crystal & case & theory & energy of mixing from Ga2TeSe and Ga2TeS as such sheets [meV/atom] \\
\hline
Ga6Te3Se2S & sheet & GGA-PBE & 0.510 \\